Computed values

bare AlN(10-10), etch step CCl4(g) → CCl3 (on 2 Al) + Cl (on 1 Al), where the CCl3 is held only through its Cl, with no bond from its C to the surface (CCl4 breaking its C-Cl bond), 0.93 nm² cell | RPBE//r²SCAN+rVV10 (remark: not checked against measurements) | reactant adsorption energy (negative if bound): -0.07 eV
InGaZnO4 (amorphous, OH coverage 6.9 nm⁻²), reaction OH* + NH3 → NH2* + H2O (surface group's replacement), 1.16 nm² cell | RPBE//r²SCAN+rVV10 (remark: not checked against measurements; one patch of a glass that a learned potential made) | reactant adsorption energy (negative if bound): -0.42 eV | energy of the separated products relative to the separated reactants: 0.27 eV | net energy change for adsorption plus surface reaction, starting from separated reactants and excluding product desorption: -0.07 eV | desorption energy of the gaseous byproduct: 0.34 eV
F-terminated m-HfO2(-111) (18.3 F nm⁻²), ligand transfer F* + SiHCl(CH3)2 → H* + SiFCl(CH3)2, which hands H to a top Hf atom (originally bonded to 5 F and 3 O), 1.31 nm² cell | HSE06-D3(BJ)//r²SCAN+rVV10 (remark: not checked against measurements; the starting site has a lower form; the surface is metastable, as it has a lower form) | adsorption energy before reaction (negative if bound): -0.75 eV | energy change from the separated reactants to the products as adsorbed, desorption not included: 0.12 eV | reaction energy with the surface in its lowest-energy configuration found, separated reactants to separated products: 0.24 eV
bare β-Si3N4(0001), etch step Br2(g) → Br (on 1 N and 1 Si) + Br (on 1 Si) (Br2 breaking its Br-Br bond), 1.50 nm² cell | rev-vdW-DF2//r²SCAN+rVV10 (remark: not checked against measurements; the surface is metastable, as it has a lower form) | reactant adsorption energy (negative if bound): -1.47 eV | ΔE_rxn from isolated reactants to product: -1.72 eV | reaction energy of the same dissociation, from separated reactants to the lowest product found (bonding may differ from the equation): -2.17 eV
Ge(111), with one H on each top Ge atom, etch step (*Ge)GeH2F + H(g) → *Ge• + GeH3F(g) (H• breaking the last Ge-Ge back bond), 1.25 nm² cell | r²SCAN+rVV10 (remark: not checked against measurements) | adsorption energy before reaction (negative if bound): -0.04 eV | net reaction energy including product desorption, relative to the separated reactants: -1.00 eV | energy change from the separated reactants to the products as adsorbed, desorption not included: -1.25 eV | desorption energy of the product molecule: 0.24 eV
Cl/Si(100)-(2×1) with Cl-Si-Si-Cl dimers, etch step ClF(g) → Cl (on the site's neighbour Si and a further Si) + F (on the site's own Si), with the surface's Si-Si parted, and Si-Cl formed (the first reaction of ClF near the Si-Si dimer bond of (*Si)2(*SiCl)SiCl), 1.18 nm² cell | rev-vdW-DF2//r²SCAN+rVV10 (remark: not checked against measurements) | reactant adsorption energy (negative if bound): -0.22 eV
bare α-Al2O3(1-102), etch step CH3Cl(g) → CH3 (on 1 O) + Cl (on 1 Al) (CH3Cl breaking its C-Cl bond), 1.22 nm² cell | HSE06-D3(BJ)//r²SCAN+rVV10 (remark: not checked against measurements) | reactant adsorption energy (negative if bound): -0.82 eV | ΔE_rxn from isolated reactants to product: -1.23 eV
adsorbate-free InAs(110), etch step *AsH + HF(g) → F (on 1 In) + *AsH-H (HF splitting its H-F bond; once the site has reacted with 1 HF), 1.57 nm² cell | HSE06-D3(BJ)//r²SCAN+rVV10 (remark: not checked against measurements) | reactant adsorption energy (negative if bound): -1.08 eV